| Formula | Case | Method | Remark | Passivation reaction energy (negative if exothermic) exchanging atoms with Cl2 molecules and O2 molecules (Fermi level at mid-gap of monolayer MoS2) [eV] |
|---|---|---|---|---|
| Hf-backed O dangling bond with its O replaced by Cl, near the amorphous-HfO2/monolayer-MoS2 interface | 2.0 Å into the amorphous HfO2 from interface 1 | HISS | one site in one model; not checked against measurements | -1.29 |
| Al-backed O dangling bond with its O replaced by Cl, near the amorphous-Al2O3/monolayer-MoS2 interface | 0.3 Å into the amorphous Al2O3 from interface 2 | r2SCAN+rVV10 | one site in one model; includes a wider rearrangement of the stack; not checked against measurements | -0.36 |